Q: What does HSE06 ΔSCF on r²SCAN+rVV10 geometries give for a surface O atom (bonded to H and 2 Al, and to Al of the adsorbate; donating an H bond to O; 0.2 Å above the adsorbate-free surface's top heavy atom) beside the adsorbed product of the step O-SiMe3* + Al2Me6 → O-Al2Me5* + SiMe4 (earlier: SiMe3(NMe2) binds at O-H and loses NMe2 as HNMe2) on hydroxylated α-Al2O3(0001), with 15.3 bridging OH per nm² (coverage 0.73 per nm²) (remark: its lab check passed, but had no case like this; the product may have lower forms)?
A: The O 1s XPS peak position on a binding-energy scale zeroed at the adsorbate-free surface's vacuum level and calibrated with one measured line is 536.11 eV and the O 1s binding energy shift relative to the substrate peak is 1.96 eV.

Task: estimate the r²SCAN ΔSCF result for an O atom (bonded to 2 Hf at 1.96 to 1.99 Å and 1 Ti at 2.06 Å; 2.0 Å into the monoclinic HfO2(010) from the electrode's outer plane) in a stack of monoclinic HfO2(010) between TiN(001) electrodes (remark: atoms' shifts narrowly missed their lab check; one small model of the interface; the stack has a lower, rebuilt form; the oxide's binding energies are probably too high).
Answer: O 1s core-level binding energy referenced to E_F and calibrated against one experimental peak 531.02 eV

Q: What does r²SCAN ΔSCF on r²SCAN+rVV10 geometries give for a surface O atom (bonded to 2 H and Hf; donating an H bond to O; 0.4 Å above the adsorbate-free surface's top heavy atom) beside intact adsorbed hexafluoroacetylacetone (enol) on hydroxylated monoclinic HfO2(-111) surface (2.3 terminal OH/nm², 2.3 bridging OH/nm²) (areal coverage of 0.76 per square nanometer) (remark: its lab check passed, but had no case like this; at best metastable, as a reacted form is lower; a bond of the surface opens)?
A: The O 1s XPS peak position on a binding-energy scale zeroed at the adsorbate-free surface's vacuum level and calibrated with one measured line is 538.55 eV, the O 1s binding energy shift relative to the substrate peak is 3.35 eV, the initial-state contribution to the O 1s core-level shift relative to the substrate peak is 1.41 eV and the final-state (screening) contribution to the O 1s binding energy shift from the substrate line is 1.94 eV.

Q: What does PBEsol ΔSCF on r²SCAN+rVV10 geometries give for an O atom (in C9H23HfN2O; bonded to C and Hf; accepting an H bond from O) of the adsorbed product of the step O-Hf(NEtMe)3* + iPrOH → O-Hf(NEtMe)2(OiPr)* + HNEtMe (earlier: Hf(NEtMe)4 binds at O-H and loses NEtMe as HNEtMe) on low-cristobalite SiO2 (101) facet terminated by single silanols at 4.9/nm² (areal coverage of 0.61 per square nanometer) (remark: its lab check passed, but had no case like this; the product may have lower forms)?
A: The O 1s XPS peak position on a binding-energy scale zeroed at the adsorbate-free surface's vacuum level and calibrated with one measured line is 536.62 eV and the O 1s binding energy shift relative to the substrate peak is -1.32 eV.

Q: What does PBEsol ΔSCF on r²SCAN+rVV10 geometries give for a surface O atom (bonded to 2 H and 2 Zn; donating an H bond to F, donating an H bond to O; 0.1 Å below the adsorbate-free surface's top heavy atom) beside intact adsorbed WF6 on OH-terminated amorphous InGaZnO4 (6.9 OH nm⁻²) (areal coverage of 0.86 per square nanometer) (remark: its lab check passed, but had no case like this; one small patch, and a learned potential made the glass; the surface is metastable, as it has a lower form; a bond of the surface opens)?
A: The O 1s XPS peak position on a binding-energy scale zeroed at the adsorbate-free surface's vacuum level and calibrated with one measured line is 538.38 eV and the O 1s binding energy shift relative to the substrate peak is 3.74 eV.

Q: What does RPBE ΔSCF on r²SCAN+rVV10 geometries give for an O atom (in OH; bonded to H, and to Si and Ti of the surface; donating an H bond to O) of reacted H2O2 (split into OH (on Ti) and OH (on Si and Ti)) on pristine (001) facet of C54-type TiSi2 (areal coverage of 0.64 per square nanometer) (remark: its lab check passed, but had no case like this; the thin slab distorts; the surface is metastable, as it has a lower form; other products may be lower)?
A: The O 1s core-level binding energy relative to E_F (calibrated against one experimental peak) is 532.20 eV.